First-principles data

* Zr2Ti2VN5 (I4mm), (110) surface, 6.5 Å film: r²SCAN DOS near E_F (about ±0.2 eV) 0.437 states/eV per atom
* VW3N4 (100) surface (Imm2, orthorhombic), 4.2 Å slab: r²SCAN DOS near E_F (about ±0.2 eV) 0.504 states/eV per atom
* Hf5Fe4Ga (110) surface (P4/mmm, tetragonal), 8.8 Å slab: GGA-PBEsol DOS near E_F (about ±0.2 eV) 0.835 states/eV per atom, near-E_F spin polarization -20.79 %, largest single-site spin moment (m_max) 0.673 μB
* W6Mo (100) surface (Fmmm, orthorhombic), 7.9 Å slab: r²SCAN DOS near E_F (about ±0.2 eV) 0.812 states/eV per atom
* Pd5CuGa6 (010) surface (Cmmm, orthorhombic), 19.5 Å slab: r²SCAN+D3(BJ) DOS near E_F (about ±0.2 eV) 0.307 states/eV per atom
* Ir2O2F3 (001) surface (C2/c, monoclinic), 8.1 Å slab: HSE DOS near E_F (about ±0.2 eV) 0.164 states/eV per atom
* Ru5Pt (P-6m2): GGA-PBEsol DOS near E_F (about ±0.2 eV) 0.908 states/eV per atom, G_VRH 170.5 GPa, Hill Young's modulus E_H 437.0 GPa, c11 589.8 GPa, c12 206.8 GPa, c13 198.9 GPa
* Ti3Ru2Pt (101) surface (P4/mmm, tetragonal), 8.8 Å slab: r²SCAN DOS near E_F (about ±0.2 eV) 0.660 states/eV per atom
* Hf5In3, (110) thin film, roughly 11 Å in thickness, corresponding to a {100} face of the cubic parent: GGA-PBEsol DOS near E_F (about ±0.2 eV) 1.026 states/eV per atom
* CoSe (cobalt monoselenide) (R-3m, rhombohedral), two-dimensional structure, 4-layer: r²SCAN DOS near E_F (about ±0.2 eV) 0.876 states/eV per atom
* Sc3Ta2NbC6, (010) thin film, thickness ≈ 14 Å, indexed as {11-20} in the underlying hexagonal cell, Y substituted for the outermost Sc: HSE DOS near E_F (about ±0.2 eV) 0.138 states/eV per atom
* ordered Zr0.75Ti0.25Rh (110) surface (P4/mmm, tetragonal), 8.8 Å slab: GGA-PBEsol DOS near E_F (about ±0.2 eV) 0.907 states/eV per atom
* W2IrPt (110) surface (P4/mmm, tetragonal), 3.9 Å slab: GGA-PBEsol (remark: doubtful) DOS near E_F (about ±0.2 eV) 0.640 states/eV per atom
* Y3PtAl3Si2 (10-10) surface (P-62m, hexagonal), 11.8 Å slab: DFT-LDA (remark: doubtful) DOS near E_F (about ±0.2 eV) 0.338 states/eV per atom
* MnBiO4, (110) film, about 8 Å thick (on the ordered crystal's own axes), with Se for the outermost O: r²SCAN DOS near E_F (about ±0.2 eV) 0.296 states/eV per atom, near-E_F spin polarization 97.41 %, largest single-site spin moment (m_max) 3.481 μB
* Fe4CoAl2 (R-3m), (0001) surface, 11.5 Å film: HSE DOS near E_F (about ±0.2 eV) 0.330 states/eV per atom, near-E_F spin polarization -20.10 %, largest single-site spin moment (m_max) 3.061 μB
* LaZrAs (P4/nmm, tetragonal): r²SCAN DOS near E_F (about ±0.2 eV) 0.805 states/eV per atom
* SrAg2Zn (R3m), (11-20) surface, 6.8 Å film: r²SCAN+rVV10 (remark: doubtful: the cells may differ in a second way, such as a distortion that only some of them made, so their differences needn't come from the stated change) DOS near E_F (about ±0.2 eV) 0.480 states/eV per atom
* Ti3Te2 (I4/mmm, tetragonal): vdW-DF-cx DOS near E_F (about ±0.2 eV) 0.834 states/eV per atom
* TaNbIn (100) surface (I4mm, tetragonal), 8.7 Å slab: N12 DOS near E_F (about ±0.2 eV) 1.134 states/eV per atom
* In2Sn (110) surface (C2/m, monoclinic), 8.4 Å slab: r²SCAN DOS near E_F (about ±0.2 eV) 0.372 states/eV per atom
* MgPt2Al (110) surface (P4/mmm, tetragonal), 6.1 Å slab: HSE12s+SOC DOS near E_F (about ±0.2 eV) 0.376 states/eV per atom
* TiCoAl (100) surface (Cmcm, orthorhombic), 7.7 Å slab: MS-PBEl DOS near E_F (about ±0.2 eV) 0.529 states/eV per atom
* CaIrB (100) surface (C2/m, monoclinic), 7.0 Å slab: HSE DOS near E_F (about ±0.2 eV) 0.489 states/eV per atom